First-principles data

optB86b-vdW predicts that intermetallic LaZn2In [Pmma, no. 51] has a near-Fermi-level density of states (DOS, window half-width ≈ 0.2 eV) of 0.429 states/eV per atom.

r²SCAN+D3(BJ) gives intermetallic ScPdAuZn [F-43m, no. 216] a near-Fermi-level density of states (DOS, window half-width ≈ 0.2 eV) of 0.438 states/eV per atom and a mean Fermi speed of 7.420 10⁵ m/s.

SOGGA predicts that an intermetallic LaZrCu(001) slab [Cmcm, no. 63] (7.4 Å thin film) has a near-Fermi-level density of states (DOS, window half-width ≈ 0.2 eV) of 1.465 states/eV per atom.

r²SCAN predicts that an intermetallic Ti5Co4Cu(101) slab [P4/mmm, no. 123] (11.5 Å thin film) (remark: doubtful) has a near-Fermi-level density of states (DOS, window half-width ≈ 0.2 eV) of 0.656 states/eV per atom, a spin polarisation of the electronic states near the Fermi level of 30.75 % and a highest spin moment of any atom of 1.444 μB.

v2-sregTM predicts that intermetallic Mg3IrAu2 [P4/mmm, no. 123] has a near-Fermi-level density of states (DOS, window half-width ≈ 0.2 eV) of 0.276 states/eV per atom.

HSEsol predicts that the (110) surface of Mg2ScZn [P4mm] (8.9 Å film) (remark: doubtful) has a near-Fermi-level density of states (DOS, window half-width ≈ 0.2 eV) of 0.550 states/eV per atom.

LDA predicts that intermetallic PtCu3 [P6_3/mmc, no. 194] has a near-Fermi-level density of states (DOS, window half-width ≈ 0.2 eV) of 0.359 states/eV per atom.

HSE06 gives the (10-10) surface plane of magnesium nickel arsenide (Mg2Ni3As) [P6_3/mmc, no. 194] (4.3 Å thin film) a near-Fermi-level density of states (DOS, window half-width ≈ 0.2 eV) of 0.525 states/eV per atom.

PBEsol gives an intermetallic LaYRhCu(110) slab [F-43m, no. 216] (9.9 Å thin film) (remark: doubtful) a near-Fermi-level density of states (DOS, window half-width ≈ 0.2 eV) of 0.874 states/eV per atom.

MS-PBEl predicts that LiMoOsAl [F-43m] has a near-Fermi-level density of states (DOS, window half-width ≈ 0.2 eV) of 0.114 states/eV per atom.

r²SCAN gives the (110) surface of WNi3Zn2 [P4/mmm] (7.5 Å film) a near-Fermi-level density of states (DOS, window half-width ≈ 0.2 eV) of 0.655 states/eV per atom.

r²SCAN+SOC gives an intermetallic V7Pt(100) slab [I4/mmm, no. 139] (6.3 Å thin film) a near-Fermi-level density of states (DOS, window half-width ≈ 0.2 eV) of 1.297 states/eV per atom.

LDA predicts that intermetallic Co7Cu [Imm2, no. 44] has a near-Fermi-level density of states (DOS, window half-width ≈ 0.2 eV) of 1.011 states/eV per atom, a spin polarisation of the electronic states near the Fermi level of -65.28 % and a highest spin moment of any atom of 1.575 μB.

PBEsol predicts that scandium telluride (ScTe4) [P4/mcc, no. 124] has a near-Fermi-level density of states (DOS, window half-width ≈ 0.2 eV) of 0.332 states/eV per atom.

PBEsol predicts that a (100) film of Ba2In3Bi2 (about 12 Å thick (on the ordered crystal's own axes)) has a near-Fermi-level density of states (DOS, window half-width ≈ 0.2 eV) of 0.571 states/eV per atom.

HSEsol predicts that an intermetallic RuPdGa2(110) slab [P4/mmm, no. 123] (6.5 Å thin film) has a near-Fermi-level density of states (DOS, window half-width ≈ 0.2 eV) of 0.347 states/eV per atom.

r²SCAN predicts that the (100) surface plane of lanthanum scandium rhodium silicide (LaScRhSi2) [I-4m2, no. 119] (4.2 Å thin film) (remark: doubtful) has a near-Fermi-level density of states (DOS, window half-width ≈ 0.2 eV) of 0.677 states/eV per atom.

MS-PBEl gives intermetallic RuIr [I4_1/amd, no. 141] a near-Fermi-level density of states (DOS, window half-width ≈ 0.2 eV) of 0.889 states/eV per atom and a mean Fermi speed of 6.597 10⁵ m/s.

PBEsol predicts that the (010) surface of Zr6FeCo5 [Cmmm] (20.0 Å film) has a near-Fermi-level density of states (DOS, window half-width ≈ 0.2 eV) of 0.845 states/eV per atom, a spin polarisation of the electronic states near the Fermi level of 9.60 % and a highest spin moment of any atom of 0.899 μB.

r²SCAN+SOC predicts that an ε-Au3In(001) slab (5.1 Å thin film) has a near-Fermi-level density of states (DOS, window half-width ≈ 0.2 eV) of 0.389 states/eV per atom.

HSE06 predicts that intermetallic Ba2RhNi [R3m, no. 160] has a near-Fermi-level density of states (DOS, window half-width ≈ 0.2 eV) of 0.388 states/eV per atom, a spin polarisation of the electronic states near the Fermi level of 16.18 % and a highest spin moment of any atom of 0.080 μB.

r²SCAN gives tetragonal YC2 [I4/mmm] a near-Fermi-level density of states (DOS, window half-width ≈ 0.2 eV) of 0.242 states/eV per atom and a mean Fermi speed of 9.649 10⁵ m/s.

LDA gives a two-dimensional structure of 1T-chromium ditelluride (3-layer slab) a near-Fermi-level density of states (DOS, window half-width ≈ 0.2 eV) of 0.610 states/eV per atom, a spin polarisation of the electronic states near the Fermi level of 60.43 % and a highest spin moment of any atom of 2.458 μB.

r²SCAN+rVV10 predicts that intermetallic LaScPt2Zn [I-4m2, no. 119] has a near-Fermi-level density of states (DOS, window half-width ≈ 0.2 eV) of 0.672 states/eV per atom.

vdW-DF-cx gives an intermetallic W6Ag(11-20) slab [R-3, no. 148] (11.9 Å thin film) a near-Fermi-level density of states (DOS, window half-width ≈ 0.2 eV) of 0.853 states/eV per atom.

r²SCAN predicts that a L12 AuCu3(311) slab [Pm-3m, no. 221] (5.6 Å thin film) (remark: doubtful) has a near-Fermi-level density of states (DOS, window half-width ≈ 0.2 eV) of 0.380 states/eV per atom.

HISS predicts that the (311) surface plane of tricopper germanide (Cu3Ge) [Pm-3m, no. 221] (11.0 Å thin film) has a near-Fermi-level density of states (DOS, window half-width ≈ 0.2 eV) of 0.268 states/eV per atom.

rVV10 gives a two-dimensional structure of MoVS3Se [Pm, no. 6] (number of layers: 1) a near-Fermi-level density of states (DOS, window half-width ≈ 0.2 eV) of 0.655 states/eV per atom.

r²SCAN gives an intermetallic SrMgAu2Zn2(11-20) slab [P-3m1, no. 164] (6.7 Å thin film) a near-Fermi-level density of states (DOS, window half-width ≈ 0.2 eV) of 0.535 states/eV per atom.

HSE12 predicts that an intermetallic AuZn2Ga(110) slab [P4/mmm, no. 123] (7.4 Å thin film) (remark: doubtful) has a near-Fermi-level density of states (DOS, window half-width ≈ 0.2 eV) of 0.226 states/eV per atom.

PBEsol predicts that a USeTe(110) slab [Pnma, no. 62] (5.5 Å thin film) has a near-Fermi-level density of states (DOS, window half-width ≈ 0.2 eV) of 1.641 states/eV per atom, a spin polarisation of the electronic states near the Fermi level of 92.20 % and a highest spin moment of any atom of 2.053 μB.

EV93 predicts that an intermetallic CaZn2GaAl(100) slab [I-4m2, no. 119] (8.1 Å thin film) (remark: doubtful) has a near-Fermi-level density of states (DOS, window half-width ≈ 0.2 eV) of 0.418 states/eV per atom.